Computed values

Task: estimate the DFT (PBEsol) result for the band of the antisymmetric N-C stretch of CH3 bonded to N (mixed with the skeletal bend at Si bonded to N and three Si; rock of CH3 bonded to N; one mode per cell) at the reacting site after the step SiMe3(NMe2) → SiMe3* + NMe2* on bare Si(100), with buckled dimers (p(2×2)) (1.2 nm² cell) (remark: the product may have lower forms).
Answer: harmonic wavenumber 1193 cm-1

Q: What does rev-vdW-DF2 give for the band of the O-H stretch of OH bonded to Hf (the highest in wavenumber of 3 such; one mode per cell) at the reacting site before the step Hf-O-H* + SiH3(NiPr2) → Hf-O-SiH3* + HNiPr2 (earlier: HfCl4 binds at O-H and loses Cl as HCl, then H2O replaces the grafted group's Cl with OH, releasing HCl (three times)) on α-cristobalite SiO₂(101) surface with 4.9 single silanol groups per nm² (A_cell = 1.6 nm²) (remark: such values missed their lab check in r2SCAN+rVV10)?
A: The harmonic wavenumber is 3804 cm-1.

Task: estimate the rev-vdW-DF2 result for the band of the torsion of OH bonded to Hf (one mode per cell) at the reacting site before the step O-H* + HfCl4 → O-HfCl3* + HCl on OH-covered monoclinic HfO₂(1̄11) (2.3 terminal OH nm⁻², 2.3 bridging OH nm⁻²) (A_cell = 1.3 nm²) (remark: such values missed their lab check in r2SCAN+rVV10).
Answer: harmonic wavenumber 519 cm-1

Task: estimate the HSE06 at r2SCAN's lattice result for C on Si's site next to O on N's site in beta-Si3N4 (space group P63/m) (charge +1, Cs symmetry, local vibrational mode: the 2nd highest of 3).
Answer: harmonic wavenumber 1238 cm-1